Calculated properties

A C atom (bonded to 3 H and Si; one of 3 alike) of intact adsorbed SiMe3Cl on bare Si0.5Ge0.5(100), with buckled dimers (p(2×2)) (coverage 0.82 per nm²) was studied in r2SCAN on r2SCAN+rVV10 geometries (remark: one random arrangement of the alloy; at best metastable, as a reacted form is lower), where its C Bader charge (ground state) equals -0.80 e, its Bader charge of C with the core hole (hole charge included) equals -1.44 e, its Bader electrons gained by the adsorbate upon core-hole creation (overestimates the charge transfer) equals 0.13 and its full span of initial-state C 1s XPS shifts within the set of like atoms (highest − lowest) equals 0.22 eV.